Computed values

At the r2SCAN+rVV10 level, a free-standing (101) film of 8 cation layers cut from polar orthorhombic (Pca21) ZrO2 (polar axis c, with 1 H2O taken up on each face per 37 Å² cell) (remark: not checked against measurements; it may have no barrier to the lower form; only metastable) shows a cation interlayer distance d_1,2, counted from the positive polar face of 1.540 Å, a cation interlayer distance d_2,3, counted from the positive polar face of 1.922 Å, a cation interlayer distance d_3,4, counted from the positive polar face of 1.812 Å, a cation interlayer distance d_4,5, counted from the positive polar face of 1.864 Å, a cation interlayer distance d_5,6, counted from the positive polar face of 1.828 Å and a cation interlayer distance d_6,7, counted from the positive polar face of 1.953 Å. At the r2SCAN+rVV10 level, a free-standing (100) slab of nonpolar orthorhombic (Pbcn) Hf0.5Zr0.5O2 with 5 cation layers (indices based on a 4.9 × 5.7 × 5.2 Å unit cell, layered Hf/Zr ordering, bare surfaces) (remark: not checked against measurements) shows a cation interlayer distance d_1,2, counted from the surface and averaged over the two sides of the slab of 2.452 Å and a cation interlayer distance d_2,3, counted from the surface and averaged over the two sides of the slab of 2.481 Å.